Simulation summary

Ti4Ag [I4/mmm] / DFT-PBEsol / calculated band gap: 0.00 eV
SnCu2BeS4 [I-4] / hybrid DFT (HSE06) / volume: 18.6 Å³ per atom
LiCsS [P63/mmc] / DFT-PBEsol / density: 3.554 g/cm³ / mean distance to the nearest neighbour: 2.817 Å / lattice constant a: 4.238 Å / lattice constant c: 10.33 Å / mean distance from the Li site to its 3 nearest neighbours: 2.447 Å
Ga5InP6 [P31m] / DFT-PBEsol (remark: without LO-TO splitting) / highest zone-center phonon: 382 cm⁻¹
ordered SrCuP0.5As0.5 [P-6m2] / PET-OMat-S (machine-learned potential) / formation energy: -0.81 eV per atom
Mo2CaO4 [I41/amd], +1.2% strain applied along the [100] axis / hybrid DFT (HSE06) / lowest optical phonon at the zone centre (negative if imaginary): -119.0 cm⁻¹
TiZr4WN6 [P4mm], at the lattice parameters of HfZr4TiN6 / AM05 / calculated band gap: 0.00 eV
GaRhBa [P4/nmm], at the lattice parameters of SrRhGa / DFT-PBEsol (remark: without LO-TO splitting) / highest zone-center phonon: 240 cm⁻¹
ZnLaN [P42/mmc] / DFT-PBEsol / elastic constant C33: 135.1 GPa / elastic constant C44: 55.41 GPa / Drude plasma energy (mean over directions): 4.125 eV / Drude plasma energy (in the basal plane): 4.605 eV / Drude plasma energy (along c): 2.941 eV / resistivity times mean free path, ρλ (mean over directions): 14.10 10⁻¹⁶ Ω m²
Nb2HfCN2 [I4mm] / MACE-MPA-0 (machine-learned potential) / lowest optical phonon at the zone centre (negative if imaginary): 89.43 cm⁻¹
BClBrI [P21/m], at a pressure of 2 GPa / SCAN+rVV10 / calculated band gap: 3.17 eV
NiSrGe [P4/nmm] / hybrid DFT (HSE06) (remark: doubtful: it includes the strain energy of another functional's geometry) / formation energy: -0.43 eV per atom
Nb2MoAu [Fm-3m] / WC / density of states within about 0.2 eV of the Fermi level: 0.986 states/eV per atom / mean Fermi velocity: 3.312 10⁵ m/s
Al4PAs2Sb [P-4m2] / HISS / calculated band gap: 1.90 eV
Cd7S2Se2Te3 [R3m] / PBEsol+D3(BJ) (remark: doubtful: it includes the strain energy of another functional's geometry) / formation energy: -0.39 eV per atom
ferroelectric orthorhombic hafnium(IV) oxide / MN12-SX / calculated smallest direct gap: 6.473 eV; vs measured: HfO2 (phase not stated): smallest direct gap 5.9 eV
B3PAsSb [P3m1], at a pressure of 8 GPa / GW (G0W0@PBEsol) / calculated smallest direct gap: 2.367 eV
Co5Al4Ge [P4/mmm] / MACE-MPA-0 (machine-learned potential) (remark: without LO-TO splitting) / highest zone-center phonon: 375 cm⁻¹
Cd3PClI2 [Pm] / DSH / calculated smallest direct gap: 2.884 eV
AlB2-type vanadium diboride [P6/mmm], +3% strain along [0001], no Poisson relaxation / hybrid DFT (HSE06) (remark: without LO-TO splitting) / highest zone-center phonon: 947 cm⁻¹
ordered Ge0.75Si0.25 [P3m1] / hybrid DFT (HSE06) (remark: doubtful: it includes the strain energy of another functional's geometry) / formation energy: 0.03 eV per atom
BiGaSeO6 [P312], on the lattice of BiGaTeO6 / RS-DDH / calculated band gap: 3.11 eV
Ca2Al3SnGe4 [Cm] / DFT (LDA) (remark: doubtful: it includes the strain energy of another functional's geometry) / energy of mixing from CaAl2Ge2 and CaSn2Ge2 in the P-3m1 structure: 37.97 meV/atom
Al2Te3 (dialuminum tritelluride) [Cc], at a pressure of 1 GPa / DFT-PBEsol (remark: without LO-TO splitting) / highest zone-center phonon: 358 cm⁻¹